Computed values

Ca5Ir3O12 (space group P-62m) was studied in r2SCAN, where its mean spins with what they induce (Ir) equals 1.63 μB.
Ba2LuRuO6 (space group Fm-3m) was studied in r2SCAN, where its mean spins with what they induce (Ru) equals 2.89 μB.
Ga2AlVO6 (space group C2/c) was studied in r2SCAN, where its mean spins with what they induce (V) equals 1.91 μB.
Ca3Fe4Si4 (space group I-43m) was studied in r2SCAN, where its mean spins with what they induce (Fe) equals 2.39 μB.